Calculated properties

crystal  symmetry  case  functional  remark  result
an O vacancy near the interface of amorphous ZrO2 on amorphous Al2O3  -  0.1 Å into the amorphous Al2O3 from interface 1  hybrid DFT (HSE06)  one site in one model; the glass itself may hold the carrier; the defect moves or rebonds away from this site; this method missed its lab check  +1/-1 trap level above the valence band edge of amorphous ZrO2 4.91 eV
interstitial F in the subsurface of Al-terminated NiAl(100)  -  7 F adatoms per cell (10.6 nm⁻²), the most weakly bound one moved to its preferred site between 2.15 and 4.3 Å deep while the rest remain adsorbed  rev-vdW-DF2  -  maximum displacement of a substrate atom due to all F atoms in the supercell 1.05 Å; substrate deformation energy per supercell caused by all its F atoms 2.82 eV
initially bare α-Al2O3(0001), after replacing 10.2 O per nm² by S  -  1.37 nm² cell  r2SCAN+rVV10  a rebuilt layer, which a real surface needn't reach  back-bond scission count per cell 8
periclase (MgO)  -  Mg-site Ni (Ni_Mg), most stable geometry for each charge state  DFT (r2SCAN)  not checked against measurements  acceptor ionization energy (-/0) 4.87 eV; pressure derivative of the (0/-1) level position above the valence-band maximum 28 meV/GPa; ∂(E_CBM − ε(0/-1))/∂P 33 meV/GPa
otherwise H-covered Si(001)-2×1  -  reaction GeCl3* + H* → GeCl2* + HCl(g) (elimination from an adsorbed fragment; the group's Cl leaves with the other site's H) at neighbouring atoms of two dimers in one row (Ge-GeCl3 and Ge-H), 2.36 nm² cell  transition-state theory on rev-vdW-DF2//r2SCAN+rVV10  not checked against measurements; its electronic state is in doubt; the products lie above the transition state  log_10 of the elementary rate constant k in s⁻¹ for passage over the barrier at T = 400 °C 1.1; log_10 of the elementary rate constant k in s⁻¹ for passage over the barrier at T = 600 °C 4.1; log_10 of the elementary rate constant k in s⁻¹ for passage over the barrier at T = 800 °C 6.0; log_10 of the elementary rate constant k in s⁻¹ for passage over the barrier at T = 1000 °C 7.4
ordered Hf0.5Zr0.5O2  No. 7  defect pair of O-site F and Hf-site La (F_O–La_Hf), polar orthorhombic phase, Hf and Zr in alternate (001) planes, charge +1, spin 1/2, on the O site with 1 Hf and 2 Zr at a mean 2.11 Å, about C1 symmetry, nucleus: O with 2 Hf at 2.03 to 2.15 Å and 1 Zr at 2.16 Å, 4.55 Å from the atom with the most spin  hybrid DFT (HSE06)  a lower, rearranged state exists  smallest-magnitude principal value of the ¹⁷O hyperfine tensor 0.32 MHz; principal component of A(¹⁷O) with the second-largest magnitude 0.41 MHz; ¹⁷O HFC principal value Aii (greatest in magnitude) -10.6 MHz; A_iso^core(¹⁷O) 3.00 MHz
adsorbate-free Ru (0001) facet  -  O atom (bonded to C and Hf) of intact adsorbed Hf(OiPr)4, surface coverage 0.63 nm⁻²  r2SCAN+rVV10  -  O-C bond distance 1.42 Å; O-Hf bond distance 1.93 Å; z coordinate relative to the highest non-hydrogen atom of the slab without adsorbate 3.8 Å
first transition state in the aqueous cleavage of the In-O bond of In(OH)2(H2O)-OZn(OH)(H2O)2 (a cluster model of an oxide of In, Ga, Zn or Sn, such as IGZO or ITO) by HF  -  3 further explicit waters, etchant at 1 mol/L, a path on which the metal first binds the new group; at this point: In-F forms  ωB97M-V/SMD//B3LYP-D4  -  WBI(In–F, forming) 0.12